First-principles data

PBEsol gives the (101) surface of tetragonal Ca<sub>2</sub>MgCu<sub>4</sub> [No. 140] (15.0 Å film) a specific surface energy of 1.0 J/m^2.
MS-B86bl gives the (101) surface of Cu2PSe4 [I-42m] (14.5 Å film) (remark: doubtful: it includes the strain energy of another functional's geometry) a specific surface energy of 0.1 J/m^2.
PET-OMat-S (machine-learned potential) gives the (001) surface of YNbSi [P4/nmm] (15.4 Å film) a specific surface energy of 0.6 J/m^2.
MACE-MPA-0 (machine-learned potential) predicts that the (10-10) surface of Ti3Ir2Zn3 [P-62m] (18.1 Å film) has a specific surface energy of 2.0 J/m^2.
PET-OMAD-S (machine-learned potential) predicts that the (110) surface of orthorhombic Zr<sub>3</sub>Ga<sub>5</sub> [No. 63] (11.0 Å film) has a specific surface energy of 1.6 J/m^2.
HSE06 predicts that the (100) surface of tetragonal FePt<sub>4</sub> [No. 87] (12.2 Å film) (remark: doubtful: it includes the strain energy of another functional's geometry) has a specific surface energy of 2.2 J/m^2.
HSE06 gives the (111) surface of cubic Sc<sub>6</sub>Al<sub>2</sub>O [No. 225] (15.2 Å film) (remark: doubtful: it includes the strain energy of another functional's geometry) a specific surface energy of 1.3 J/m^2.
HSE06 gives the (110) surface of orthorhombic Ba<sub>2</sub>CdAsBi [No. 36] (4.6 Å film) a specific surface energy of 0.5 J/m^2.